PBE0 run on tetragonal ordered Sc0.75Ga0.25N (P4/mmm, tetragonal) finished: calculated E_g (direct) = 1.963 eV
LAK run on orthorhombic NiCu (Fdd2, orthorhombic) finished: maximum spin magnetic moment on a single atom = 0.623 Bohr magnetons
SevenNet-0 (machine-learned potential) run on rhombohedral ordered CdS0.2Se0.4Te0.4 (R3m, rhombohedral) finished: V/N = 31.6 Å³ per atom
PBEsol run on orthorhombic TlYCdN2 (Pmm2, orthorhombic) finished: formation energy = -0.12 eV per atom